Calculated properties

rhombohedral NbLiO3 (R3c), Ba on the Nb site by DFT-r2SCAN => nearest-neighbour Ba–O distance, charge state +3 2.58 Å, off-centre displacement of the Ba atom at charge +3 0.46 Å, nearest-neighbour Ba–O distance, charge state +1 2.40 Å, off-centre displacement of the Ba atom at charge +1 0.48 Å, nearest-neighbour Ba–O distance, charge state -1 2.40 Å, off-centre displacement of the Ba atom at charge -1 0.57 Å
TiZrPb2O6 (R3m), Ba on the Pb site, on the 3a site with 9 O neighbours at a mean 2.77 Å by DD-RSH-CAM (remark: this charge state isn't settled) => nearest-neighbour Ba–O distance, charge state +4 2.69 Å, off-centre displacement of the Ba atom at charge +4 0.37 Å, nearest-neighbour Ba–O distance, charge state 0 2.77 Å, off-centre displacement of the Ba atom at charge 0 0.31 Å